Calculated properties

| compound | case | method | remark | thermochemical threshold energy at 0 K [eV] |
|---|---|---|---|---|
| the gas-phase dissociative ionization e⁻ + MoMeF → MoF⁺ + CH3 + 2 e⁻ | - | ωB97M-V//ωB97X-D3(BJ) | not checked against measurements | 10.30 |
| gas-phase dissociative electron attachment e⁻ + In(NEtMe)2 → In(NEtMe) + NEtMe⁻ | - | B2GP-PLYP-D3(BJ)//ωB97X-D3(BJ) | not checked against measurements | 0.04 |
| gas-phase ion-pair formation e⁻ + RuCpMe → RuMe⁺ + Cp⁻ + e⁻ | - | CCSD(T)//ωB97X-D3(BJ) | not checked against measurements; some of this molecule's thresholds have a large triples correction; a ground state's spin is unsure | 9.85 |
| gas-phase dissociative electron attachment e⁻ + Hf(CF3)(OMe)3 → Hf(OMe)3⁻ + CF3 | - | r2SCAN-D4//ωB97X-D3(BJ) | not checked against measurements | 3.06 |
| formation of a rearranged Si(O)H⁺ ion via e⁻ + Si(O)HBr → Si(O)H⁺ + Br + 2e⁻ in the gas phase | - | r2SCAN-D4//ωB97X-D3(BJ) | not checked against measurements | 10.36 |
| ionizing collision of an electron with a free ClCO molecule producing CCl + O⁺ + 2e | - | CCSD(T)//ωB97X-D3(BJ) | not checked against measurements | 20.64 |
| the gas-phase dissociative electron attachment e⁻ + Ti(OtBu) → Ti⁻ + OtBu | - | r2SCAN-D4//ωB97X-D3(BJ) | not checked against measurements; a ground state's spin is unsure | 3.56 |
| dissociative attachment process e + HfH2F2 → H⁻ + HfHF2 in the gas phase | - | r2SCAN-D4//ωB97X-D3(BJ) | not checked against measurements | 2.64 |
| gas-phase DEA channel NFCl2 + e⁻ → NFCl⁻ (as loosely bound fragments) + Cl | - | B2GP-PLYP-D3(BJ)//ωB97X-D3(BJ) | not checked against measurements; a ground state's spin is unsure | -0.36 |
| the gas-phase ion-pair formation e⁻ + n-Si4H10 → SiH3SiHSiH2SiH3⁺ + H⁻ + e⁻ | parent molecule: tetrasilane | PBE0-D3(BJ)//ωB97X-D3(BJ) | not checked against measurements | 9.56 |
| gas-phase dissociative ionization e⁻ + SnMe3(NEt2) → SnMe3 + NEt2⁺ (rearranged) + 2 e⁻ | - | PBE0-D3(BJ)//ωB97X-D3(BJ) | not checked against measurements | 7.71 |
| gas-phase electron-impact dissociative ionization e + RhBr(CO) → RhBr⁺ + CO + 2e | - | CCSD(T)//ωB97X-D3(BJ) | not checked against measurements | 10.59 |
| ionizing collision of an electron with a free GeHBr molecule producing GeH + Br⁺ + 2e | - | ωB97M-V//ωB97X-D3(BJ) | not checked against measurements | 15.08 |
| gas-phase dissociative ionization e⁻ + Si(SiMe3)Cl2 → SiCl2 + SiMe3⁺ + 2 e⁻ | - | CCSD(T)//ωB97X-D3(BJ) | not checked against measurements | 8.02 |
| the gas-phase dissociative ionization e⁻ + TeI2 → TeI + I⁺ + 2 e⁻ | - | B2GP-PLYP-D3(BJ)//ωB97X-D3(BJ) | not checked against measurements | 11.79 |
| the gas-phase ion-pair formation e⁻ + WO2(NH2)2 → WO2(NH2)⁺ + NH2⁻ + e⁻ | - | PBE0-D3(BJ)//ωB97X-D3(BJ) | not checked against measurements | 12.37 |
| gas-phase ion-pair formation e⁻ + MgCpBr → MgBr⁺ + Cp⁻ + e⁻ | - | r2SCAN-D4//ωB97X-D3(BJ) | not checked against measurements | 9.44 |
| the gas-phase dissociative electron attachment e⁻ + TeMe(NCO) → Te(NCO)⁻ + CH3 | - | ωB97M-V//ωB97X-D3(BJ) | not checked against measurements | -0.23 |
| gas-phase dissociative ionization e⁻ + Ti(SMe)4 → Ti(SMe)3⁺ + SMe + 2 e⁻ | - | r2SCAN-D4//ωB97X-D3(BJ) | not checked against measurements | 9.84 |
| gas-phase dissociative electron attachment e⁻ + MoCp2F → MoCpF⁻ + Cp | - | ωB97M-V//ωB97X-D3(BJ) | not checked against measurements | 2.88 |
| the gas-phase dissociative ionization e⁻ + ZrMe4 → ZrMe3⁺ + CH3 + 2 e⁻ | - | CCSD(T)//ωB97X-D3(BJ) | not checked against measurements | 9.55 |
| gas-phase ion-pair formation e⁻ + EtC≡CEt → CH3CH2CC⁻ + C2H5⁺ + e⁻ | parent molecule: 3-hexyne | B2GP-PLYP-D3(BJ)//ωB97X-D3(BJ) | not checked against measurements | 10.60 |
| gas-phase dissociative electron attachment e⁻ + Ta(O)H(OiPr)2 → TaH(OiPr)2 + O⁻ | - | r2SCAN-D4//ωB97X-D3(BJ) | not checked against measurements; a ground state's spin is unsure | 7.04 |
| the gas-phase dissociative ionization e⁻ + Ca(OH)2 → Ca(OH) + OH⁺ + 2 e⁻ | - | PBE0-D3(BJ)//ωB97X-D3(BJ) | not checked against measurements | 17.38 |